{"formula": "Ni4SrP2", "sg": "#136", "xc": "HSE06 hybrid DFT", "density of states within about 0.4 eV of the Fermi level [states/eV per atom]": 0.486}
{"formula": "V5Ba5O14", "sg": "#164", "case": "substitutional bromine impurity at the vanadium site (Br_V) (site 1 of 3), 1/5 substitution", "xc": "r2SCAN meta-GGA", "density of states within about 0.4 eV of the Fermi level [states/eV per atom]": 0.340, "spin polarisation near the Fermi level [%]": 59.03, "net spin moment of the cell [μB]": 1, "largest spin moment on one atom [μB]": 0.271}
{"formula": "Sn3Cu8Sc", "sg": "#156", "case": "neutral interstitial hydrogen atom (H_i), 36-atom supercell", "xc": "r2SCAN meta-GGA", "density of states within about 0.4 eV of the Fermi level [states/eV per atom]": 0.331}
{"formula": "MoTaS2Te2", "case": "substitutional scandium impurity at the tantalum site (Sc_Ta) in a sheet, 1/6 substitution", "xc": "rev-vdW-DF2", "density of states within about 0.4 eV of the Fermi level [states/eV per atom]": 0.561}
{"formula": "Al3CuCoRhHf3", "sg": "#174", "xc": "r2SCAN meta-GGA", "remark": "doubtful: the average over energy may be far from the value at the Fermi level itself, and can even change the other way", "density of states within about 0.4 eV of the Fermi level [states/eV per atom]": 0.368}
{"formula": "Co2La5Te", "sg": "#69", "case": "substitutional iodine impurity at the tellurium site (I_Te), 1/4 substitution", "xc": "HSE06 hybrid DFT", "density of states within about 0.4 eV of the Fermi level [states/eV per atom]": 0.730}
{"formula": "AlV2ScO6", "sg": "#146", "case": "substitutional zinc impurity at the aluminum site (Zn_Al), 1/4 substitution", "xc": "HSE06 hybrid DFT", "density of states within about 0.4 eV of the Fermi level [states/eV per atom]": 0.001, "net spin moment of the cell [μB]": 15, "largest spin moment on one atom [μB]": 1.663}
{"formula": "ordered W0.75Mo0.25Si2", "sg": "#123", "case": "substitutional titanium impurity at the molybdenum site (Ti_Mo), 1/4 substitution", "xc": "r2SCAN+rVV10", "density of states within about 0.4 eV of the Fermi level [states/eV per atom]": 0.160}